r²SCAN gives a Ga atom (bonded to 4 O; 2.76 Å from the defect) at an O vacancy holding one H (charge -1; as H on metal; the missing O was bonded to 1 In, 2 Ga and 1 Zn; nearest metals Zn at 1.8 Å, Ga at 2.2 Å, Ga at 2.4 Å, In at 2.5 Å and Ga at 2.9 Å) in amorphous InGaZnO4 (remark: such values missed their lab check; a learned potential made the glass; it may ionize in a larger cell; metals trap two of the electrons, and in HSE06 such forms are almost never as stable as charge +1; includes a lasting rearrangement of the glass) a quadrupole interaction constant C_Q of the ⁷¹Ga nucleus of 14.3 MHz and a quadrupole asymmetry parameter η of 0.15.
r²SCAN gives a Ga atom (with a share of the trapped electrons; neighbours O at 1.85, 1.89 and 1.95 Å; nearest metal Ga at 2.54 Å; 2.38 Å from the defect) at interstitial H (charge -1; as a hydroxyl; nearest metals Ga at 2.4 Å, In at 2.7 Å, In at 2.8 Å, Ga at 3.1 Å and Zn at 3.4 Å) in amorphous In-Ga-Zn-O (In:Ga:Zn = 1:3:2) (remark: such values missed their lab check; a learned potential made the glass; metals trap two of the electrons, and in HSE06 such forms are almost never as stable as charge +1) a quadrupole interaction constant C_Q of the ⁷¹Ga nucleus of -19.6 MHz and a quadrupole asymmetry parameter η of 0.53.
HSE06 on r2SCAN geometries gives a Ga atom (bonded to 4 O; to 5 O without the defect; 2.51 Å from the defect) at an O vacancy (charge +2; the missing O was bonded to 2 In and 1 Ga; nearest metals Ga at 2.5 Å, In at 2.5 Å, In at 2.6 Å, Ga at 2.7 Å and In at 3.4 Å) in indium gallium oxide (amorphous, 1 In per 1 Ga) (remark: such values missed their lab check; a learned potential made the glass) a quadrupole interaction constant C_Q of the ⁷¹Ga nucleus of 17.0 MHz.
HSE06 on r2SCAN geometries predicts that a Ga atom (neighbours O at 1.82, 1.89, 1.90, 2.04 and 2.16 Å; nearest metal Ga at 3.03 Å; 2.69 Å from the defect) at interstitial H (charge +1; as a hydroxyl; nearest metals Ga at 2.4 Å, Ga at 2.5 Å, Ga at 2.7 Å, Ga at 3.1 Å and Ga at 3.3 Å) in amorphous Ga2O3 (remark: such values missed their lab check; a learned potential made the glass; includes a lasting rearrangement of the glass) has a quadrupole interaction constant C_Q of the ⁷¹Ga nucleus of 22.3 MHz and a quadrupole asymmetry parameter η of 0.29.
r²SCAN gives a Ga atom (bonded to 4 O; 2.73 Å from the defect) at an O vacancy holding one H (charge +1; as H on metal; the missing O was bonded to 1 In and 2 Ga; nearest metals Ga at 1.8 Å, In at 2.0 Å, Ga at 2.7 Å, Zn at 3.2 Å and In at 3.3 Å) in amorphous In-Ga-Zn-O (In:Ga:Zn = 2:1:1) (remark: such values missed their lab check; a learned potential made the glass) a quadrupole interaction constant C_Q of the ⁷¹Ga nucleus of -21.7 MHz and a quadrupole asymmetry parameter η of 0.33.
r²SCAN predicts that a Ga atom (with a share of the trapped electrons; neighbours O at 1.86, 1.87 and 1.99 Å; nearest metal In at 2.79 Å; 1.6 Å from the defect) at an O vacancy (charge 0; the missing O was bonded to 3 In and 1 Ga; nearest metals Ga at 1.6 Å, In at 1.9 Å, In at 2.4 Å, In at 2.5 Å and In at 3.7 Å) in indium gallium oxide (amorphous, 3 In per 1 Ga) (remark: such values missed their lab check; a learned potential made the glass) has a quadrupole interaction constant C_Q of the ⁷¹Ga nucleus of 20.2 MHz and a quadrupole asymmetry parameter η of 0.64.
r²SCAN gives a Ga atom (bonded to 4 O; to 5 O without the defect; 2.13 Å from the defect) at an O vacancy (charge 0; the missing O was bonded to 2 In and 2 Ga; nearest metals In at 2.1 Å, In at 2.1 Å, Ga at 2.1 Å, Ga at 2.4 Å and In at 3.5 Å) in amorphous In-Ga-Zn-O (In:Ga:Zn = 3:2:1) (remark: such values missed their lab check; a learned potential made the glass) a quadrupole interaction constant C_Q of the ⁷¹Ga nucleus of 10.2 MHz and a quadrupole asymmetry parameter η of 0.50.
r²SCAN predicts that a Ga atom (bonded to 4 O; 3.74 Å from the defect) at an O vacancy holding one H (charge -1; as H on metal; the missing O was bonded to 1 In and 2 Ga; nearest metals Ga at 1.4 Å, In at 1.9 Å, Ga at 2.1 Å, In at 3.4 Å and Ga at 3.5 Å) in amorphous In-Ga-Zn-O (In:Ga:Zn = 1:4:1) (remark: such values missed their lab check; a learned potential made the glass; metals trap two of the electrons, and in HSE06 such forms are almost never as stable as charge +1) has a quadrupole interaction constant C_Q of the ⁷¹Ga nucleus of -15.9 MHz and a quadrupole asymmetry parameter η of 0.61.
HSE06 on r2SCAN geometries gives a Ga atom (bonded to 4 O; 2.95 Å from the defect) at interstitial H (charge +1; as a hydroxyl; nearest metals Zn at 2.5 Å, Zn at 2.5 Å, In at 2.7 Å, Ga at 2.9 Å and Zn at 3.0 Å) in amorphous In-Ga-Zn-O (In:Ga:Zn = 1:3:6) (remark: such values missed their lab check; a learned potential made the glass; the structure isn't a minimum in HSE06) a quadrupole interaction constant C_Q of the ⁷¹Ga nucleus of 12.2 MHz.
HSE06 on r2SCAN geometries predicts that a Ga atom (bonded to 5 O; 3.45 Å from the defect) at interstitial H (charge -1; as a hydroxyl; nearest metals Ga at 2.6 Å, Zn at 2.7 Å, Ga at 3.1 Å, Ga at 3.2 Å and Ga at 3.3 Å) in gallium zinc oxide (amorphous, 5 Ga per 1 Zn) (remark: such values missed their lab check; a learned potential made the glass; metals trap two of the electrons, and in HSE06 such forms are almost never as stable as charge +1; includes a lasting rearrangement of the glass) has a quadrupole interaction constant C_Q of the ⁷¹Ga nucleus of -12.5 MHz.
LAK on r2SCAN geometries predicts that a Ga atom (bonded to 4 O; 4.00 Å from the defect) at an O vacancy holding one H (charge +1; as H on metal; the missing O was bonded to 1 Ga and 2 Zn; nearest metals Ga at 1.9 Å, Zn at 2.0 Å, Zn at 2.6 Å, Zn at 2.8 Å and Zn at 2.9 Å) in gallium zinc oxide (amorphous, 1 Ga per 5 Zn) (remark: such values missed their lab check; a learned potential made the glass; includes a lasting rearrangement of the glass) has a quadrupole interaction constant C_Q of the ⁷¹Ga nucleus of -19.1 MHz.
HSE06 on r2SCAN geometries gives a Ga atom (bonded to 5 O; to 4 O without the defect; 1.94 Å from the defect) at an O vacancy (charge +2; the missing O was bonded to 1 In and 2 Ga; nearest metals In at 1.8 Å, Ga at 1.9 Å, Ga at 2.2 Å, Ga at 3.5 Å and Zn at 3.7 Å) in amorphous In-Ga-Zn-O (In:Ga:Zn = 1:2:1) (remark: such values missed their lab check; a learned potential made the glass; includes a lasting rearrangement of the glass) a quadrupole interaction constant C_Q of the ⁷¹Ga nucleus of 20.3 MHz.
LAK on r2SCAN geometries gives a Ga atom (bonded to 4 O; 3.53 Å from the defect) at interstitial H (charge -1; as H on metal; nearest metals Ga at 1.5 Å, Zn at 2.2 Å, Zn at 2.3 Å, Zn at 2.9 Å and Zn at 3.4 Å) in gallium zinc oxide (amorphous, 1 Ga per 2 Zn) (remark: such values missed their lab check; a learned potential made the glass; usually not the lowest form at this charge) a quadrupole interaction constant C_Q of the ⁷¹Ga nucleus of -13.1 MHz.